First-principles data

formula; symmetry; system; method; result
trigonal TiVSn2S8; P-3m1; biaxially strained by -3.6% in the (0001) plane; rVV10; "average DOS within approximately ±0.4 eV of the Fermi level 0.274 states/eV per atom; DOS spin polarization near E_F 51.19 %; largest atomic spin magnetic moment 1.063 μ_B; E_strain 27.39 meV/atom; average in-plane normal stress (+ tensile, − compressive) -6.131 GPa"
Ge5S4Se; I4/m; -; GGA-PBEsol; "mass per unit volume 4.848 g/cm³; average nearest-neighbor distance ⟨d_NN⟩ 2.660 Å; a-axis length 8.514 Å; unit-cell edge length c 5.390 Å; ⟨d⟩ from the Ge site to its 6 NNs 2.694 Å"